First-principles data

With r²SCAN, we obtain for Ca2Ni6SiB (space group R-3m) a mean Bader charge (Ca) of 1.36 e, a mean Bader charge (Ni) of -0.36 e, a mean Bader charge (Si) of -0.07 e and a mean Bader charge (B) of -0.46 e.

With r²SCAN+rVV10, we obtain for the 121Sb Mössbauer spectrum of Rb3NaAg2Sb2 (space group Pm) a mean isomer shift against InSb of 0.97 mm/s.

With r²SCAN, we obtain for Y2ZnB2 (space group Cmmm) a mean interband ε2 from 800 to 2500 nm of 15.

With r²SCAN, we obtain for Li2GaBS4 (space group I-4) a quadrupole coupling size (B) of 0.065 MHz, a highest NQR line (B) of 0.033 MHz, a field gradient Vzz (S) of 11.9 ×10²¹ V/m², a field gradient's asymmetry (S) of 0.96, a quadrupole coupling size (S) of 19.9 MHz and a highest NQR line (S) of 11.4 MHz.

Calculations on BaLaMg2In2 (space group P-3m1) with r²SCAN yield an electrons per atom (filled shells, Ba 5p) of 6.0, a band centre from the Fermi level (filled shells, Ba 5p) of -14.24 eV, an electrons per atom (filled shells, La 5d) of 2.6, a band centre from the Fermi level (filled shells, La 5d) of -1.77 eV, an electrons per atom (filled shells, La 4f) of 0.1 and a band centre from the Fermi level (filled shells, La 4f) of -0.87 eV.

With r²SCAN, we obtain for Ta2BP (space group P63/mmc) a states at the Fermi level of 0.21 per eV per atom.

Calculations on Cs3Ho3US8 (space group R-3m) with HSE (remark: 4f levels left out) yield a calculated least direct gap of 2.62 eV.

With r²SCAN+rVV10, we obtain for La5Sb4Te (space group Immm) a states at the Fermi level of 0.27 per eV per atom.

Calculations on Zr3Pt (space group Cmcm) with r²SCAN yield a formation energy of -0.6 eV per atom.

Calculations on Zr2Ni2GaSb (space group I-42d) with r²SCAN yield a mean electron effective mass of 0.69 electron masses.

Calculations on KPuVCl6 (space group P-31c) with r²SCAN+U+rVV10 yield a distance to the next valence band of its spin of 0.00 eV and a distance to the valence top of the other spin of 2.63 eV.

With r²SCAN, we obtain for LaMnNi3Al (space group P-6m2) a field gradient Vzz (Al) of -2.16 ×10²¹ V/m², a field gradient's asymmetry (Al) of 0.00, a quadrupole coupling size (Al) of 7.66 MHz and a highest NQR line (Al) of 2.30 MHz.

With r²SCAN shifted to the HSE06 gap, we obtain for Dy(SO4)F (space group Pnma) a refractive index at 589 nm (along a) of 1.65, a refractive index at 589 nm (along b) of 1.62 and a refractive index at 589 nm (along c) of 1.65.

With r²SCAN, we obtain for Zn4In2Ga5 (space group C2/m) a states at the Fermi level of 0.35 per eV per atom.

Calculations on SrCa4Co2N4 (space group P4/ncc) with HSE yield a calculated least direct gap of 1.73 eV.

Calculations on NaInSnSe4 (space group I-4) with r²SCAN+rVV10 shifted to the HSE06 gap yield a refractive index at 589 nm (across c) of 2.64 and a refractive index at 589 nm (along c) of 2.46.

With r²SCAN, we obtain for Ca7TaSi2N9 (space group P2_1/m) an elastic constant (C46) of 5.9 GPa.

With r²SCAN, we obtain for SrPd2P (space group Pnma) a nearest neighbours (Pd–P) of 2.46 Å and a nearest neighbours (Sr–Pd) of 2.98 Å.

With r²SCAN, we obtain for CuTi4N3 (space group P63/mmc) a mean Bader charge (Cu) of -1.05 e, a mean Bader charge (Ti) of 1.65 e and a mean Bader charge (N) of -1.84 e.

Calculations on NaCuMnTe2 (space group P3m1) with r²SCAN+rVV10 yield an electron mass (in the ab plane) of 1.6 m_e and an electron mass (along c) of 4.2 m_e.

Calculations on Zr5Mn4Pt (space group P4/mmm) with r²SCAN yield a resistivity times mean free path along worst axis of 61.4 ×10⁻¹⁶ Ω m².

With r²SCAN+rVV10 shifted to the HSE06 gap, we obtain for SrIn2P2 (space group P6_3/mmc) a refractive index at long wavelengths of 3.14, an electronic permittivity of 9.89, a refractive index at 589 nm of 3.66, a birefringence at long wavelengths of 0.155, a birefringence at 589 nm of 0.137 and an onset of direct absorption at 1 per μm of 1.31 eV.

With r²SCAN, we obtain for AmZrO3 (space group Pnma) a net magnetic moment of 0.0 μB per atom.

Calculations on Mg(VO)2(PO4)2 (space group C2/m) with r²SCAN+U yield a distance to the next valence band of its spin of 0.01 eV.